First-principles data

CaAg6F12 (P1) | r2SCAN (remark: without LO-TO splitting) | highest phonon wavenumber at q = 0 (without LO–TO splitting): 472 1/cm